Simulation summary

crystal & space group & system & measured & theory & remark & result \\
\hline
Na$_2$LiTlTe$_3$ & P4/mmm, #123 & - & - & DFT-PBE & - & cell volume per atom 34.4 Å^3/atom \\
TiAu & - & (110)-cut slab, about 7 Å thick, with Pt for the outermost Au & - & DFT-r2SCAN & - & DOS near E$_F$ (about ±0.2 eV) 0.918 states/eV per atom; spin polarisation near the Fermi level 33.06 %; maximum site-projected spin moment 0.745 Bohr magnetons \\
Na$_2$MgCl$_4$ & Pbam, #55 & - & - & PET-MAD-S 1.6 (machine-learned potential) & - & cell volume per atom 22.2 Å^3/atom \\
MgSnO2 & P21/m & (010) surface, 7.0 Å film & - & PBE0@PBE & - & ionisation energy 5.69 eV \\
CoWP (001) surface & Pnma, #62 & 10.0 Å film & - & revPBE & - & E$_{vac}$ − E$_F$ 3.92 eV \\
PdAu (11-20) surface & R-3m, #166 & 9.8 Å film & - & EAM (force field) & - & surface formation energy 1.43 J/m2 \\
AgCuAl2 & P4mm & - & - & rev-vdW-DF2 & - & lattice parameter a 2.814 Å; lattice parameter c 7.698 Å \\
In3NPSb & P3m1 & (11-20) surface, 4.0 Å film & - & DFT-PBEsol & - & surface formation energy 0.29 J/m2 \\
InGaScAlO$_6$ & Cm, #8 & - & - & MACE-MPA-0 (machine-learned potential) & doubtful: the cell and its end members may not have kept one structure & energy of mixing ΔE$_{mix}$ (reference states: InGaAl$_2$O$_6$ and InGaSc$_2$O$_6$, both in space group Cm) 48.19 meV per atom \\
NbMo3S8 & P-6m2 & neutral S interstitial, 36-atom cell, from the pure elements & - & PET-OMat-S (machine-learned potential) & doubtful: it includes the strain energy of another functional's geometry & energy of formation 2.69 eV \\
NbMo$_2$ & P-3m1, #164 & - & - & DFT-PBE & - & DOS near E$_F$ (about ±0.4 eV) 0.596 states/eV per atom \\
GeSn2N4 & P21/m & (010) surface, 6.6 Å film & - & DFT-PBEsol & - & ionisation energy 5.87 eV \\
LiC$_{12}$ & P6/mmm, #191 & - & band gap = 0 eV (a metal, no gap) & DFT (LDA) & - & calculated bandgap 0.00 eV \\
Ti$_6$CSi$_2$ & P-62m, #189 & - & - & DFT-PBE & - & cell volume per atom 14.2 Å^3/atom \\
ordered CdTe$_{0.125}$Se$_{0.875}$ & P3m1, #156 & - & - & DFT-PBEsol & - & average electron effective mass 0.06 mₑ \\
YCu & - & (110)-cut slab, about 7 Å thick, with Zn for the outermost Y & - & DFT-PBE & - & calculated bandgap 0.00 eV \\
Ge$_4$ZrNbTi$_2$O$_{16}$ & I222, #23 & - & - & MACE-MPA-0 (machine-learned potential) & - & polycrystalline transverse sound velocity 3.428 km s⁻¹; Debye temperature (elastic) 498.5 K \\
SiGe$_3$N$_4$O$_2$ & P1, #1 & - & - & DFT-PBEsol & - & cell volume per atom 13.3 Å^3/atom \\
TiIrBr$_6$ & C2, #5 & - & - & PBE+D3(BJ) & - & lattice parameter a 6.358 Å; lattice parameter c 6.473 Å; density 5.610 g/cm^3; mean nearest-neighbor separation 2.515 Å; cell angle beta (conventional cell) 108.5 °; avg. interlayer spacing 6.138 Å \\
HfSnGe2O8 & Cmm2 & neutral O vacancy (site 2 of 4), 24-atom cell & - & DFT-r2SCAN & - & avg. 1NN radial relaxation around the defect (+ outward, − inward) -0.038 Å; maximum displacement of a host atom from its unrelaxed position 0.538 Å \\
zinc germanium nitride & R3m, #160 & vanadium substituting for Ge, 1 in 7 & - & DFT-PBEsol & doubtful: the k-mesh, or the interpolation on it, may be too coarse & net μ$_{spin}$ per cell 0.926 Bohr magnetons; maximum site-projected spin moment 0.805 Bohr magnetons \\
rutile SnO2 & P42/mnm & (110) surface, 10.1 Å film & SnO2 (P42/mnm): ionisation energy = 8.6 eV & DFT-PBEsol & - & ionisation energy 7.30 eV \\
beta-TaNO (001) surface & - & 5.2 Å film & - & DFT-PBE & - & ionisation energy 6.41 eV \\
HfSnS4 & Imma & (110) surface, 10.2 Å film & - & HSE06@PBE & - & calculated bandgap 1.98 eV \\